When Ti₃PtN in Cmcm is calculated with DFT (r2SCAN), the mean atomic volume is 13.7 Å³ per atom.
We ran DFT (r2SCAN) on Nb₂Mo in I4/mmm and found that its mean atomic volume is 17.1 Å³ per atom.